{"compound": "fcc La", "space_group": "Fm-3m", "method": "PBEsol", "density [g/cm³]": 6.891, "mean distance to the nearest neighbour [Å]": 3.617, "lattice constant a [Å]": 5.116, "shortest distance from La to another atom [Å]": 3.617, "measured": "density = 6.17 g/cm³ (β, 293 K), a = 5.29 Å (fcc, powder, 298 K, minority phase in V-Fe-Ti-Cr-La alloy, 5 at% La, XRD Rietveld refinement)"}
{"compound": "Sr5Cr5O14", "space_group": "P-3m1, no. 164", "method": "PBE+U", "lattice constant a [Å]": 5.659, "lattice constant c [Å]": 11.75}
{"compound": "ordered InP0.8As0.2", "space_group": "Imm2, no. 44", "system": "ε_[010] = -1.5%, uniaxial", "method": "PBE", "lattice constant a [Å]": 4.248, "lattice constant b [Å]": 20.91, "lattice constant c [Å]": 6.046, "density [g/cm³]": 4.779, "mean distance to the nearest neighbour [Å]": 2.579, "shortest distance from P to its first shell of neighbours [Å]": 2.569}
{"compound": "Mg2GeO4", "space_group": "P-3m1, no. 164", "system": "uniaxially strained by +1.6% along [11-20], zero transverse strain", "method": "rigid-ion Morse (force field)", "energy relative to the unstrained cell [meV/atom]": 1.253, "uniaxial stress, positive in tension [GPa]": 2.133}
{"compound": "PtNi3Al4", "space_group": "P4/mmm", "method": "LDA", "density of states at the Fermi level [states/eV per atom]": 0.399}
{"compound": "ordered PtGe0.25Si0.75", "space_group": "R3m, no. 160", "method": "MS2", "density of states within about 0.2 eV of the Fermi level [states/eV per atom]": 0.237}
{"compound": "ordered SnS0.5Te0.25Se0.25", "space_group": "Pm, no. 6", "system": "(001) plane strained biaxially by -1.2%", "method": "rVV10", "volume [Å³ per atom]": 28.6}
{"compound": "Hf2ZrTiS8", "space_group": "P-42m", "system": "at 5 GPa", "method": "MACE-MPA-0 (machine-learned potential)", "volume [Å³ per atom]": 19.3}
{"compound": "ZrGe2SiO8", "space_group": "C2/m, no. 12", "method": "r2SCAN", "hole mass (harmonic mean over directions) [m_e]": 1.629}
{"compound": "Pd2BiAs", "space_group": "P-6m2, no. 187", "method": "vdW-DF-cx", "volume [Å³ per atom]": 19.8}
{"compound": "Co3Ag3Sn2", "space_group": "Pmm2, no. 25", "system": "(100) plane strained biaxially by -2%", "method": "PBE", "remark": "doubtful: the k-mesh, or the interpolation on it, may be too coarse", "magnetic moment [μB per atom]": 0.55}
{"compound": "B2NP", "space_group": "P-6m2, no. 187", "system": "pressure: 2 GPa", "method": "PBE+D3", "hole mass (harmonic mean over directions) [m_e]": 0.091}
{"compound": "CrIr3Si4", "space_group": "R3, no. 146", "method": "PBEsol", "volume [Å³ per atom]": 13.1}
{"compound": "WCrO4", "space_group": "Immm, no. 71", "system": "+1.5% shear deformation between [001] and [010]", "method": "PET-OMat-S (machine-learned potential)", "remark": "doubtful: it relaxed to a cell whose proportions differ from the given one's by over 8%", "energy relative to the unstrained cell [meV/atom]": 0.771, "shear stress [GPa]": 1.453}
{"compound": "PdPt3Ge2Si2", "space_group": "Pm, no. 6", "method": "PBE", "density [g/cm³]": 11.54, "mean distance to the nearest neighbour [Å]": 2.478, "lattice constant a [Å]": 5.811, "lattice constant b [Å]": 3.632, "lattice constant c [Å]": 6.091, "β of the conventional cell [°]": 90.04}
{"compound": "Mo2SeTe3", "space_group": "P3m1", "method": "HSE06@PBE", "calculated band gap [eV]": 1.03}